formula; space group; case; method; remark; result
SiO2 on Si0.5Ge0.5(001) with the in-plane lattice parameter of the Si0.5Ge0.5 fixed to that of Si; -; Si dangling bond (backed by two Si and one Ge, a model of the Pb1 centre) near the interface, 1.0 Å into the Si0.5Ge0.5 from interface 1, total charge -1, reaction: Si-H + H in a bond of the channel → bare Si + H2; HISS; "one path at one site in one model; the bonds that change differ from those named; the same calculation in HSE06 missed its lab check"; "energy of the initial state relative to the neutral dangling bond alone, H2 in the gas and an electron at the conduction edge of Si0.5Ge0.5 -0.21 eV; energy of the transition state relative to the neutral dangling bond alone, H2 in the gas and an electron at the conduction edge of Si0.5Ge0.5 1.24 eV"
amorphous In-Ga oxide (In:Ga = 1:5); -; "O atom (bonded to 2 Ga; 2.85 Å from the defect) at an O vacancy holding one H (charge +1; as H on metal; the missing O was bonded to 1 In and 2 Ga; nearest metals Ga at 1.7 Å, Ga at 1.8 Å, In at 2.6 Å, Ga at 3.3 Å and In at 3.7 Å)"; r²SCAN; "such values missed their lab check; a learned potential made the glass"; "quadrupole coupling C_Q of ¹⁷O -6.52 MHz; field-gradient asymmetry η 0.28"
dissociation of adsorbed cyclo[C(O)CCH2CHCCCH2CH2] into cyclo[C(O)CCHCHCCCH2CH2]* and H* on Ir(100); -; -; rev-vdW-DF2; this method missed its lab check; activation barrier from the adsorbed reactant 0.69 eV
parallel bilayer of MgCl2 on ZrS2 with its upper layer shifted 7/12 of the cell's long diagonal from AbC CaB stacking; -; strain-matched to a common lattice, stacking letters run upward with anion sites capitalized, AbC AbC falls at 1/3; r2SCAN+rVV10; not checked against measurements; "energy relative to AbC AbC stacking 12.02 meV per unit cell; interlayer spacing between the facing atomic planes 3.189 Å; electrostatic potential step (vacuum above minus below) 66.2 mV"
clean (0001) surface of ruthenium; -; band of the umbrella of CH3 bonded to N (2 modes per cell) at the reacting site before the step SiMe3* → SiMe2* + Me* (earlier: SiMe3(NMe2) dissociates at its bond to NMe2), 1.0 nm² surface cell; r2SCAN+rVV10; not checked against measurements; infrared intensity (per cell, field normal to the surface) 1.3 km/mol
β-Si3N4(0001) terminated with 6.0 NH2 and 6.0 NH groups per nm²; -; "reaction Ta-N-H* + TiCl4 → Ta-N-TiCl3* + HCl (next cycle's ligand exchange; following N-H* + TaCl5 → N-TaCl4* + HCl and then N-TaCl4* + NH3 → N-TaCl3(NH2)* + HCl and then N-TaCl3(NH2)* + NH3 → N-TaCl2(NH2)2* + HCl and then N-TaCl2(NH2)2* + NH3 → N-TaCl(NH2)3* + HCl and then N-TaCl(NH2)3* + NH3 → N-Ta(NH2)4* + HCl; the grafted Ta is bonded to one NH of the surface), cell area 1.50 nm²"; r2SCAN+rVV10; -; zero-point correction to the reaction energy (from the separated reactants to the separated products) -0.09 eV
first transition state in the aqueous cleavage of the B-N bond of B(NH2)2-NHB(NH2)2 (a cluster model of boron nitride) by acid hydrolysis with H3O⁺; -; "3 further explicit waters, etchant at 1 mol/L, associative path; at this point: B-O forms"; B3LYP-D4/C-PCM; -; "B-N distance (bond to the leaving group) 1.450 Å; magnitude of the imaginary frequency 215 cm-1; B-O distance (forming bond) 1.944 Å; angle between the forming bond and the bond to the leaving group 100 degrees"
tetragonal hafnium silicate; #141; substitutional Ru impurity at the Si site; r²SCAN; -; "Bader charge of the Ru atom (defect charge +3) 2.29 e; Bader charge of the Ru atom (defect charge +2) 2.17 e; Bader charge of the Ru atom (defect charge -1) 1.43 e; Bader charge of the Ru atom (defect charge -3) 0.76 e; Bader charge of the Ru atom (defect charge -4) 0.15 e"
alpha-Al2O3; R-3c; interstitial Ag, charge +2, spin 1/2, about Ci symmetry, nucleus: O with 4 Al at 1.85 to 1.98 Å, 4.63 Å from the atom with the most spin, mean of 2 alike; HSE; -; "principal ¹⁷O hyperfine value (smallest in size) -1.01 MHz; principal ¹⁷O hyperfine value (middle in size) -1.04 MHz; principal ¹⁷O hyperfine value (largest in size) -4.33 MHz; core-polarization part of the isotropic ¹⁷O hyperfine coupling 0.79 MHz"
Ge(111):H (1 H per top Ge); -; etch step (*Ge)GeCl3 → *GeCl + GeCl2(g) (GeCl2 leaving), cell area 1.25 nm²; HSE06-D3(BJ)//r2SCAN+rVV10; its k-points omit Γ, so the gap may be too wide; "computed gap of the thin slab with its surface states (before the step) 1.82 eV; highest occupied level of the slab (before the step, relative to vacuum) -5.52 eV; lowest unoccupied level of the slab (before the step, relative to vacuum) -3.70 eV; computed gap of the thin slab with its surface states (after the step, with any gaseous product gone) 1.82 eV; highest occupied level of the slab (after the step, with any gaseous product gone, relative to vacuum) -5.18 eV; lowest unoccupied level of the slab (after the step, with any gaseous product gone, relative to vacuum) -3.36 eV"
Pca2₁ Hf0.5Zr0.5O2 with 3.12% Sr on cation sites, compensated by vacancies on 1.56% of O sites; -; epitaxially strained to the (001) plane of the polar phase at +3% biaxial strain, in its own lowest-energy orientation, single Zr16Hf15SrO63 SQS; r2SCAN+rVV10; -; "volume per cation site 34.94 Å³; mean in-plane stress (positive if tensile) 8.1 GPa"
hydroxylated bixbyite In2O3(111), with 3.4 bridging OH per nm²; -; "In atom (in C2H6InO; bonded to O and C, and to 2 O of the surface) of the adsorbed product of the step O-InMe2* + H2O2 → O-InMe(OMe)* + H2O (earlier: InMe3 binds at O-H and loses Me as CH4), coverage 0.56 per nm²"; PBEsol ΔSCF on r2SCAN+rVV10 geometries; "not checked against measurements; the product may have lower forms"; core-level In 3d5/2 binding-energy shift (relative to In bonded to 3 C in gaseous InMe3) -1.32 eV
alpha-gallium nitride; -; Al–Cd complex (Al_Ga–Cd_Ga), charge 0, spin 1/2, about Cs symmetry, nucleus: Ga with 4 N at 1.93 to 1.95 Å, 1.94 Å from the atom with the most spin, mean of 2 alike; PBEsol on HSE06 geometries; -; "quadrupole coupling eQVzz/h of ⁶⁹Ga 7.38 MHz; net spin on the atom (in its Voronoi cell) 0.000 electrons"
Al(N(CH3)2)(acac) adsorbed on Al/Ru-terminated RuAl(110); -; acac: acetylacetonate; optB88-vdW//rev-vdW-DF2; the same calculation in rev-vdW-DF2 missed its lab check; formation energy (against Al(s), CH4(g), H2O(g), NH3(g) and H2(g)) 2.31 eV
antipolar orthorhombic (Pbca) Hf0.5Zr0.5O2 with Eu on 6.25% of the cation sites and compensating vacancies on 1.56% of the O sites; -; stress-free, one quasi-random Hf15Zr15Eu2O63 cell; r2SCAN+rVV10; -; "effective coordination number of O 3.4; mean bond length of O 2.143 Å"
gas-phase silylation Rh(EtCp)(cod) + SiH4 → Rh(SiH3)(cod) + EtCpH; -; EtCpH: 1-ethylcyclopentadiene, cod: 1,5-cyclooctadiene; transition-state theory with Eckart tunneling on r2SCAN-D4//ωB97X-D3(BJ); "not checked against measurements; part of the path wasn't followed, so the barrier may be higher; a lower saddle may exist"; "log10 of the rate constant in cm³ molecule⁻¹ s⁻¹ (100 °C, high-pressure limit) -30.3; log10 of the rate constant in cm³ molecule⁻¹ s⁻¹ (200 °C, high-pressure limit) -26.4; log10 of the rate constant in cm³ molecule⁻¹ s⁻¹ (300 °C, high-pressure limit) -24.0; log10 of the rate constant in cm³ molecule⁻¹ s⁻¹ (400 °C, high-pressure limit) -22.3"
β-gallium oxide; #12; substitutional W impurity at the Ga site, on the octahedral Ga site, q = +2, 1 unpaired e⁻; GGA-PBEsol; -; "distance from W to O (the nearest O) 1.92 Å; stretching force constant between W and O (the nearest O) 12.6 eV/Å²; distance from W to O (the 2nd to 3rd nearest O) 1.94 Å; stretching force constant between W and O (the 2nd to 3rd nearest O) 14.6 eV/Å²; distance from W to O (the 4th nearest O) 1.96 Å; stretching force constant between W and O (the 4th nearest O) 10.1 eV/Å²"
4H-silicon carbide; #186; Si–Ti complex (Si_C–Ti_Si), 4H polytype, charge +1, spin 1/2, on the quasi-cubic site of C and the quasi-cubic site of Si, about C3v symmetry, nucleus: Ti with 4 C at 1.97 to 2.16 Å and 4 Si at 2.49 to 2.57 Å, part of the defect, 2.49 Å from the atom with the most spin; HSE; -; "net spin on the atom (in its Voronoi cell) 0.211 electrons; net s spin on the atom (in its PAW sphere) 0.001 electrons; net p spin on the atom (in its PAW sphere) 0.017 electrons; net d spin on the atom (in its PAW sphere) 0.164 electrons"
gas-phase ion-pair formation e⁻ + YH(OEt)2 → Y(OEt)2⁺ + H⁻ + e⁻; -; -; CCSD(T)//ωB97X-D3(BJ); not checked against measurements; thermochemical threshold energy at 0 K 7.63 eV
inward migration of boron at the Al/Rh-terminated (110) surface of RhAl; -; B areal density 1.3 nm⁻², initial state: most stable surface site, final state: most stable subsurface site no deeper than 2.15 Å; RPBE on rescaled rev-vdW-DF2 geometries; "not checked against measurements; run without spin, though it may be magnetic"; overall barrier (without zero-point energy) 0.87 eV
reaction MoO2(acac)2* → MoO2(acac)* + acac* on Mo(321) precovered with 9.0 NH per nm²; -; 1.67 nm² cell, acac: acetylacetonate; optB88-vdW//rev-vdW-DF2; "the same calculation in rev-vdW-DF2 missed its lab check on clean surfaces' barriers; the layer rearranges into a higher form than its reference, and a lower one may exist; the barrier may be far too high, as the path may not begin at the reactant's lowest pose; the surface itself rearranges; the search may have missed a lower arrangement of the layer; only an estimate, as no saddle converged"; activation barrier from the adsorbed reactant 1.12 eV
tetragonal intermetallic Li2Sn5; #127; relaxed using the r2SCAN functional; r2SCAN + Boltzmann transport with a constant mean free path; "this method missed its lab check; the bands' parts of the mean Hall coefficient nearly cancel, so unequal scattering could change even its sign"; "apparent carrier density from the size of the mean Hall coefficient at 295 K 42.8 ×10²² cm⁻³; Hall mobility at 295 K per nm of mean free path 0.140 cm²/(V s)"
non-crystalline In–Ga–Zn oxide with [In]:[Ga]:[Zn] = 2:1:3; -; "O atom (bonded to 4 Zn; 3.05 Å from the defect) at an O vacancy (charge +2; the missing O was bonded to 1 In, 1 Ga and 2 Zn; nearest metals Zn at 2.2 Å, Ga at 2.3 Å, Zn at 2.4 Å, In at 2.6 Å and Zn at 3.4 Å)"; r²SCAN; "such values missed their lab check; a learned potential made the glass"; "quadrupole coupling C_Q of ¹⁷O -1.81 MHz; field-gradient asymmetry η 0.72"
amorphous In-Zn-O with In:Zn = 1:3; -; "Zn atom (bonded to 4 O; 3.17 Å from the defect) at an O vacancy holding one H (charge +1; as H on metal; the missing O was bonded to 1 In and 3 Zn; nearest metals Zn at 1.7 Å, Zn at 2.2 Å, In at 2.2 Å, Zn at 2.5 Å and Zn at 3.2 Å)"; r²SCAN; "such values missed their lab check; a learned potential made the glass"; "quadrupole coupling C_Q of ⁶⁷Zn 30.1 MHz; field-gradient asymmetry η 0.66"